Computed values

ordered Al$_{1.5}$Ga$_{0.5}$O$_{3}$ in Cm
functional: r²SCAN
polycrystalline transverse sound velocity: 4.972 km s⁻¹
Debye temperature (elastic): 773.2 K

BaCa$_{2}$Al in P4/mmm, fixed BaCa$_{2}$Mg cell
functional: LDA
average electron speed at the Fermi level: 2.913 10⁵ m/s

MgIn2Se4 in I-42m, +1.6% biaxial strain in the (110) plane, other dimensions held
functional: r²SCAN
remark: without LO-TO splitting
maximum zone-center phonon frequency (no LO-TO splitting): 272 cm^-1

Lu$_{3}$GaC$_{2}$F$_{4}$ in Cm
functional: r²SCAN
remark: without LO-TO splitting
maximum zone-center phonon frequency (no LO-TO splitting): 688 cm^-1

B19 MoRh
functional: GGA-PBEsol
cell volume per atom: 14.2 Å^3/atom

Mg$_{4}$Pt$_{3}$AuGa$_{2}$ in C2, biaxial ε$_{∥}$ = +2%, (001) plane
functional: HSE
computed energy band gap: 0.00 eV

ordered AlSi$_{0.25}$Ge$_{0.75}$P in Cm
functional: HSE
K$_{0}$: 85 GPa

ordered Mg$_{0.5}$Zn$_{0.5}$O in R3m, biaxial ε$_{∥}$ = +2.4%, (10$\bar{1}$0) plane
functional: MACE-MPA-0+D3(BJ) (machine-learned potential)
E(ε) − E(0): 7.881 meV/atom
direction-averaged in-plane stress σ$_{ip}$ (positive for tension): 4.353 GPa

TiAg$_{2}$Al in Fm$\bar{3}$m
functional: mBEEF
DOS near E$_{F}$ (about ±0.2 eV): 0.474 states/eV per atom
average electron speed at the Fermi level: 4.654 10⁵ m/s

silicon(IV) selenide in I$\bar{4}$2d, external pressure of 6 GPa
functional: GGA-PBEsol
min. optical phonon freq. at Γ (imag. as negative): 81.78 cm^-1
κ$_{l}$,avg (300 K): 5.383 W/m-K
κ$_{lat}$ ⊥ c at 300 K: 4.668 W/m-K
κ$_{L}$,c(300 K): 6.814 W/m-K
average lattice thermal conductivity of the isotopically pure crystal at 300 K: 5.667 W/m-K

Ta$_{4}$Mo in P$\bar{1}$
functional: v2-sregTM
DOS near E$_{F}$ (about ±0.4 eV): 0.993 states/eV per atom

iron thiochromite in C2/m, external pressure of 3 GPa
functional: r²SCAN+rVV10
DOS near E$_{F}$ (about ±0.2 eV): 0.547 states/eV per atom

VRuCoSi$_{3}$ in R3m, external pressure of 12 GPa
functional: TM
cell volume per atom: 13.1 Å^3/atom

GaAl$_{5}$P$_{5}$As in Cm
functional: r²SCAN
lattice parameter a: 16.96 angstrom
cell parameter along the b axis: 3.897 angstrom
lattice parameter c: 7.794 angstrom
density: 2.878 g/cc
mean nearest-neighbour (NN) spacing: 2.375 angstrom
angle β between the conventional lattice vectors a and c: 103.3 °

BeZn$_{3}$Te$_{4}$ in P$\bar{4}$m2, biaxial ε$_{∥}$ = +1.2%, (100) plane
functional: GGA-PBEsol
static dielectric constant κ: 10.9

NbWMoSi$_{6}$ in Fmm2
functional: GGA-PBEsol
min. optical phonon freq. at Γ (imag. as negative): 144.2 cm^-1
EPC constant λ: 0.216
electron mean free path λ (300 K): 11.49 nm